At the r²SCAN+D3(BJ) level, an atomically thin sheet of OSbSe (space group C2) (4-layer-thick film) shows a hole effective mass m<sub>h</sub>* harmonically averaged over directions of 2.203 m0.
At the WC level, K2MgGeSe4 (space group I-42m) (remark: doubtful) shows a hole effective mass m<sub>h</sub>* harmonically averaged over directions of 1.189 m0.
According to r2SCAN, cubic Br<sub>3</sub>PbRb has a hole effective mass m<sub>h</sub>* harmonically averaged over directions of 0.172 m0.
At the r²SCAN+D3(BJ) level, Ba<sub>2</sub>HfSe<sub>4</sub> (space group I4/mmm) shows a hole effective mass m<sub>h</sub>* harmonically averaged over directions of 0.764 m0.
At the AM05 level, BaCrO4 (space group I41/amd) (remark: doubtful) shows a hole effective mass m<sub>h</sub>* harmonically averaged over directions of 6.223 m0.
At the HLE17 level, Al<sub>2</sub>Ge<sub>2</sub>O<sub>8</sub>Sr (space group P-3) (remark: doubtful) shows a hole effective mass m<sub>h</sub>* harmonically averaged over directions of 7.820 m0.
At the rev-vdW-DF2 level, an atomically thin sheet of Ga<sub>3</sub>In<sub>3</sub>Se<sub>4</sub>Te<sub>2</sub> (space group Cm) (2-layer-thick film) shows a hole effective mass m<sub>h</sub>* harmonically averaged over directions of 1.881 m0.
At the optB88-vdW level, BiSbO4 (space group I41/a) shows a hole effective mass m<sub>h</sub>* harmonically averaged over directions of 1.439 m0.
At the r2SCAN level, AgInO<sub>8</sub>Se<sub>2</sub> (space group C2/m) (remark: doubtful) shows a hole effective mass m<sub>h</sub>* harmonically averaged over directions of 3.274 m0.
According to PBEsol, CdN6 (space group C2) (remark: doubtful) has a hole effective mass m<sub>h</sub>* harmonically averaged over directions of 2.629 m0.
According to mBJ, LiBa2Sr2Bi3O12 (space group Fmmm) has a hole effective mass m<sub>h</sub>* harmonically averaged over directions of 1.392 m0.
At the vdW-DF-C09 level, AlBaF<sub>6</sub>Li (space group P312) (remark: doubtful) shows a hole effective mass m<sub>h</sub>* harmonically averaged over directions of 3.412 m0.
At the r²SCAN+D3(BJ)-ATM level, CuLa<sub>3</sub>O<sub>6</sub> (space group P2/m) shows a hole effective mass m<sub>h</sub>* harmonically averaged over directions of 2.563 m0.
At the PBEsol level, Fr2Tl3I5 (space group C2/m) (remark: doubtful) shows a hole effective mass m<sub>h</sub>* harmonically averaged over directions of 0.771 m0.
According to PBEsol, Mg3ZnHgSTe4 (space group Cm) (remark: doubtful: the gap is so narrow that the bands may be inverted) has a hole effective mass m<sub>h</sub>* harmonically averaged over directions of 0.198 m0.
According to r2SCAN, InSbS (space group Cm) has a hole effective mass m<sub>h</sub>* harmonically averaged over directions of 0.544 m0.
According to r2SCAN, Mg<sub>4</sub>Pb<sub>4</sub>SSe<sub>4</sub>Te<sub>3</sub> (space group P1) has a hole effective mass m<sub>h</sub>* harmonically averaged over directions of 0.457 m0 and a ΔE<sub>mix</sub> vs. C2/m MgPbSSe and C2/m MgPbTeSe of 7.196 meV atom⁻¹.
According to rVV10, I<sub>2</sub>OTh (space group R3m) has a hole effective mass m<sub>h</sub>* harmonically averaged over directions of 0.495 m0, a modulus of rigidity (Hill average) of 19.26 GPa, a VRH Young's modulus of 50.32 GPa, a single-crystal elastic constant C11 of 129.8 GPa and a single-crystal elastic constant C12 of 64.09 GPa.
At the r2SCAN level, CdCl<sub>6</sub>V<sub>2</sub> (space group C2/m) (remark: not the ground state; doubtful) shows a hole effective mass m<sub>h</sub>* harmonically averaged over directions of 5.411 m0.
According to TPSS, Ir<sub>4</sub>N<sub>3</sub>P<sub>5</sub> (space group P1) (remark: doubtful: the gap is so narrow that the bands may be inverted) has a hole effective mass m<sub>h</sub>* harmonically averaged over directions of 0.280 m0.
At the rVV10 level, an atomically thin sheet of Hf<sub>2</sub>Pt<sub>3</sub>S<sub>7</sub>Se<sub>3</sub> (space group Cm) (1-layer slab) shows a hole effective mass m<sub>h</sub>* harmonically averaged over directions of 0.243 m0.
At the PBEsol level, Li2RaGeSe4 (space group I-42m) shows a hole effective mass m<sub>h</sub>* harmonically averaged over directions of 0.748 m0, a modulus of rigidity (Hill average) of 17.09 GPa, a VRH Young's modulus of 44.25 GPa, a single-crystal elastic constant C11 of 61.88 GPa and a single-crystal elastic constant C12 of 31.06 GPa.
At the EV93 level, Cd<sub>2</sub>Mg<sub>2</sub>SeTe<sub>3</sub> (space group Amm2) shows a hole effective mass m<sub>h</sub>* harmonically averaged over directions of 0.397 m0.
According to TASK, AuCuS<sub>4</sub> (space group P2/c) has a hole effective mass m<sub>h</sub>* harmonically averaged over directions of 0.494 m0.
At the LDA level, Al4Si4TeSe3 (space group Pm) shows a hole effective mass m<sub>h</sub>* harmonically averaged over directions of 0.359 m0.
At the r2SCAN level, Lu<sub>4</sub>O<sub>9</sub>Sr<sub>3</sub> (space group R3) shows a hole effective mass m<sub>h</sub>* harmonically averaged over directions of 1.292 m0.
According to WC, AsKLiRb (space group P2<sub>1</sub>/m) (remark: doubtful) has a hole effective mass m<sub>h</sub>* harmonically averaged over directions of 3.410 m0.
According to mBEEF, Mo3WOs2Te8 (space group P1) has a hole effective mass m<sub>h</sub>* harmonically averaged over directions of 0.511 m0.
According to LDA, Ag<sub>2</sub>O<sub>4</sub>SiZn (space group I-4) has a hole effective mass m<sub>h</sub>* harmonically averaged over directions of 2.272 m0.
At the r2SCAN level, CdZn3Te4 (space group Pmm2) shows a hole effective mass m<sub>h</sub>* harmonically averaged over directions of 0.226 m0.
At the PBEsol level, gamma-Si3N4 (space group Fd-3m) (remark: doubtful) shows a hole effective mass m<sub>h</sub>* harmonically averaged over directions of 0.764 m0.
At the mBEEF level, Ag<sub>2</sub>BaF<sub>12</sub> (space group P-4m2) (remark: doubtful) shows a hole effective mass m<sub>h</sub>* harmonically averaged over directions of 5.311 m0.